Simulation summary

formula; space group; system; functional; remark; surface energy [J/m2]
orthorhombic Nb10V14GaSn7H2 (103); Pmmm; -; r²SCAN; -; 1.93
β-KSiH3 (010); -; -; r²SCAN; -; 0.18
trigonal Mo2Re2H3 (10-10); P-3m1; -; r²SCAN; -; 2.53
cubic KBaTaReO6 (211); F-43m; -; r²SCAN; -; 1.41
trigonal TiNb2O6 (12-31); P321; -; r²SCAN; -; 1.15
Fe3Si4B; I4/mcm; (101) surface; r²SCAN; perhaps lowered by a distortion; 1.21
CuPt-ordered GaSb0.5As0.5 (11-20); -; -; r2SCAN+rVV10; -; 0.68
cubic ordered Ta0.125Nb0.875Mn2Sn (311); Fm-3m; -; r²SCAN; -; 1.55